- WOF₃ (Cmcm), two-dimensional crystal, 1-layer-thick film: MS-PBEl density of electronic states g(E) within roughly 0.2 eV on either side of the Fermi level 0.802 states/eV per atom
- LuCuIn(10-10) slab (P-62m), slab thickness = 18.9 Å: r2SCAN+D3(BJ)-ATM density of electronic states g(E) within roughly 0.2 eV on either side of the Fermi level 0.509 states/eV per atom
- TaRuSi(010) slab (Pnma), slab thickness = 7.7 Å: r²SCAN density of electronic states g(E) within roughly 0.2 eV on either side of the Fermi level 0.794 states/eV per atom
- Ni₆SnTeSe(100) slab (I4mm), slab thickness = 5.6 Å: HSE06 (remark: doubtful: the cells may differ in a second way, such as a distortion that only some of them made, so their differences needn't come from the stated change) density of electronic states g(E) within roughly 0.2 eV on either side of the Fermi level 0.307 states/eV per atom
- CaZnSn(10-10) slab (P6₃mc), slab thickness = 4.0 Å: PBEsol density of electronic states g(E) within roughly 0.2 eV on either side of the Fermi level 0.441 states/eV per atom
- WRh₅ (P-62m): rMS-RPBEl density of electronic states g(E) within roughly 0.2 eV on either side of the Fermi level 1.035 states/eV per atom
- epsilon-Ag₃Sn(100) slab, slab thickness = 4.8 Å: LDA density of electronic states g(E) within roughly 0.2 eV on either side of the Fermi level 0.511 states/eV per atom
- TiZn₃, thin film exposing the (0001) face, approx. thickness 8 Å, Pt instead of the outermost Zn: HSE06 density of electronic states g(E) within roughly 0.2 eV on either side of the Fermi level 0.454 states/eV per atom